We ran DFT-r2SCAN on B₃LiNa₂O₆ (C2/c) and found that its optical dielectric constant is 2.43, its min. optical phonon freq. is 82 1/cm, its frequency of the highest optical mode at the Γ point (LO–TO splitting included) is 1589 1/cm and its Pekar factor 1/ε∞ − 1/ε_0 is 0.268.
When cubic CTi is calculated with r²SCAN+rVV10, the calculated density is 4.93 g/cm³, the signed distance to the hull of all other phases (positive above) is -53 meV/atom, the cohesive energy (E_coh) is 7.33 eV per atom and the N(EF) is 0.12 per eV per atom. Experiment gives CTi (Fm-3m) a density of 4.9 g/cm³ (cubic) and a cohesive energy of 7.15 eV per atom (NaCl type).
We ran r²SCAN+rVV10 on Br₃GeLi (R3̄) and found that its static dielectric constant is 16.
We ran DFT-PBEsol on Ge₅Mg₄Pt₅Zn (I4̄) and found that its magnetic moment is 0.0 μB/atom.
When LuO₆ScTe (P312) is calculated with DFT-HSE06, the computed minimum vertical gap between the valence and conduction bands is 4.93 eV.
We ran Boltzmann equation in PBEsol on F₄N₂SrTh₂ (I4/mmm) (temperature: 300) and found that its PBEsol-BTE ⟨κ_lat⟩ at 300 K is 6.09 W m⁻¹ K⁻¹.
We ran DFT-r2SCAN on TlAsS2 (R-3m) and found that its optical dielectric constant is 18.93.
We ran DFT-r2SCAN on CdPbY (I4/mmm) and found that its magnetic moment is 0.0 μB/atom.